{"formula": "ZrCu5", "sg": "F-43m", "case": "r2SCAN structure", "xc": "LAK", "ballistic conductance per unit area across the (001) plane [×10¹⁵ S/m²]": 0.637, "ballistic conductance per unit area across the (110) plane [×10¹⁵ S/m²]": 0.673, "ballistic conductance per unit area across the (111) plane [×10¹⁵ S/m²]": 0.657}
{"formula": "GaEt3 adsorbed on Si(100)-(2×1), with one H on each dimer atom", "case": "coverage 0.85 per nm², intact", "xc": "HSE06-D3//r²SCAN+rVV10", "remark": "not checked against measurements", "adsorption energy E_ads (negative = exothermic) [eV]": -0.77}
{"formula": "the aqueous cleavage of the Si-H bond of SiH(GeH3)F-H (a cluster model of SiGe) by OH⁻", "case": "3 further explicit waters, etchant at 1 mol/L, associative path", "xc": "PBE0-D3(BJ)/SMD//B3LYP-D4", "remark": "this method missed its lab check; no saddle was found, so a constrained structure stands in for it", "Gibbs free energy change ΔG on going from the separated reactants to the second TS (Si–H scission) at 25 °C [kJ mol⁻¹]": 29.6}
{"formula": "reaction AlH3* + CuCl* → AlH3Cl* + Cu* on Cu(111)", "xc": "harmonic transition-state theory on RPBE//rev-vdW-DF2", "remark": "a lower path, on which other bonds change too, may exist; further bonds break past the saddle", "lg(k_f/s⁻¹) at 200 °C, site-normalised, unit coverages": 9.2, "lg(k_f/s⁻¹) at 300 °C, site-normalised, unit coverages": 9.8, "lg(k_f/s⁻¹) at 400 °C, site-normalised, unit coverages": 10.2, "log₁₀(k_−1/s⁻¹), reverse step, per site with θ = 1 for each reacting adsorbate, T = 300 °C": 5.0}
{"formula": "amorphous HfO2 with 6.7 F/nm²", "case": "reaction Hf* + 4 F* + SiBr4(g) → Hf vacancy + HfF3Br(g) + SiFBr3(g) at a top Hf atom (originally bonded to 5 F and 1 O), 1.19 nm² cell", "xc": "rev-vdW-DF2//r²SCAN+rVV10", "remark": "r2SCAN+rVV10 missed its lab check on which materials etch; one patch of a glass that a learned potential made; the surface is metastable, as it has a lower form", "overall reaction energy per atom removed [eV]": 3.14}
{"formula": "adlayer of acac on Si-terminated CoSi2(111)", "case": "1.12 nm² cell, acac: acetylacetonate", "xc": "rev-vdW-DF2", "Φ(θ = 0.9 nm⁻²) [eV]": 3.92, "mean atoms-in-molecules (Bader) net charge per adsorbate at 0.9 per square nanometre [e]": -1.02, "Φ(θ = 1.8 nm⁻²) [eV]": 3.26, "mean atoms-in-molecules (Bader) net charge per adsorbate at 1.8 per square nanometre [e]": -1.08, "Φ(θ = 2.7 nm⁻²) [eV]": 2.87, "mean atoms-in-molecules (Bader) net charge per adsorbate at 2.7 per square nanometre [e]": -1.17}
{"formula": "non-crystalline Si3N4 with 4.3 surface NH2 and 4.3 surface NH per square nanometer", "case": "reaction [C5H7O2]* + Hf(OiPr)4 → OiPr* + [C5H7O2]Hf(OiPr)3 (Hf(OiPr)4 = tetraisopropoxohafnium) at a full inhibitor layer of acetylacetone (enol) (bound by Hacac + NH2* → C5H7O2* + NH3; 3.4 per nm²), less one molecule per cell,, 1.16 nm² cell", "xc": "r²SCAN+rVV10", "remark": "one patch of a glass that a learned potential made; the slab has a lower form", "shorter of the two Hf-O distances involved in the reaction at the transition state [Å]": 2.13, "longer of the two reacting Hf-O distances at the TS [Å]": 2.76, "shorter of the two O-Si distances involved in the reaction at the transition state [Å]": 1.85, "longer of the two reacting O-Si distances at the TS [Å]": 2.34}
{"formula": "isolated neutral Cr–Ir atom pair", "case": "lowest electronic state found, the interaction energy over the bare nuclei's repulsion", "xc": "scalar-relativistic r²SCAN", "remark": "not checked against measurements", "screening function χ at an internuclear separation of 0.3 Å": 0.115, "screening function χ at an internuclear separation of 0.35 Å": 0.0894, "screening function χ at an internuclear separation of 0.4 Å": 0.0694, "screening function χ at an internuclear separation of 0.45 Å": 0.0546, "screening function χ at an internuclear separation of 0.5 Å": 0.0437, "screening function χ at an internuclear separation of 0.6 Å": 0.0286}
{"formula": "heavily doped Si (Fd-3m) with Bi substituting for 0.463% of the host atoms (2.3×10²⁰ cm⁻³)", "case": "periodic array of neutral dopants, at the undoped r2SCAN lattice, no spin-orbit coupling", "xc": "LAK on r²SCAN geometries", "remark": "the same calculation in HSE06 missed its lab check", "theoretical E_g(charged) − E_g(neutral) for the undoped host with as many extra electrons in jellium [eV]": -0.001, "optical mass m_opt with the donors replaced by host atoms and jellium at the same free-electron count [mₑ]": 0.317, "bare free-carrier plasmon energy of the impurity-free host with the same number of added electrons in jellium [eV]": 0.999}
{"formula": "otherwise clean Si0.75Ge0.25(001)(2×1) of an unrelaxed epilayer lattice-locked to silicon, −1.0% biaxial strain", "case": "reaction H* + H* → H2(g) (recombinative desorption) at neighbouring atoms of two dimers in one row (Si-H and Ge-H), 2.36 nm² cell", "xc": "r²SCAN+rVV10", "remark": "this method missed its lab check on barriers; one random arrangement of the alloy", "activation energy barrier (E_a) [eV]": 1.66, "reverse barrier height with respect to the products in their adsorbed state [eV]": 0.41}
{"formula": "amorphous Ta2O5 with 4.7 OH per nm²", "case": "reaction O-H* + Hf(NO3)4 → O-Hf(NO3)3* + HNO3, 1.27 nm² cell", "xc": "ωB97M-V//r²SCAN+rVV10", "remark": "not checked against measurements; one patch of a glass that a learned potential made; the slab has a lower form", "energy of the adsorbed products relative to the separated reactants [eV]": -1.24, "reaction energy from the separated reactants to the separated products [eV]": -0.89, "reaction energy for desorption of the gaseous product [eV]": 0.35}
{"formula": "SiBr4(a) → SiBr3(a) + Br(a) on the Si-terminated (110) face of Mo3Si", "xc": "rev-vdW-DF2", "remark": "this method missed its lab check; DFT didn't follow the whole path", "forward barrier E_a,fwd, referenced to the adsorbed reactant [eV]": 0.09, "E_TS − E(gas-phase reactant) [eV]": -0.57}